{"compound": "a-Si3N4 slab terminated by NH2 (4.3 nm⁻²) and NH (4.3 nm⁻²)", "system": "reaction Mo(CO)6 → Mo(CO)5* + CO at a full inhibitor layer of pivalic acid (bound by tBuCOOH + NH2* → C5H9O2* + NH3; 3.4 per nm²), less one molecule per cell,, 1.16 nm² of surface per supercell", "method": "r²SCAN+rVV10", "remark": "one patch of a glass that a learned potential made; the slab has a lower form", "Mo–N distance of the forming or breaking bond in the activated complex [Å]": 3.97, "Mo–C distance of the forming or breaking bond in the activated complex [Å]": 3.93}